Ga2Si2O7 (space group P21/c), carriers: electrons
functional: HSE06 hybrid DFT
minimum direct CB1–CB2 splitting near the CBM (HSE06, up to 5 eV): 1.67 eV

Al4Ge3O12 (space group P2/m, no. 10)
functional: HSE06 hybrid DFT
minimum direct CB1–CB2 splitting near the CBM (HSE06, up to 5 eV): 1.44 eV